Calculations on an O atom (bonded to 2 In and 2 Zn at 1.99 to 2.31 Å) in underdense amorphous InGaZnO4 of density 4.75 g/cm³ (defect-free, melt-quenched sample 3) with HSE06 on r2SCAN geometries (remark: such values missed their lab check; a learned potential made the glass) yield a NQCC C_Q for ¹⁷O of 2.39 MHz.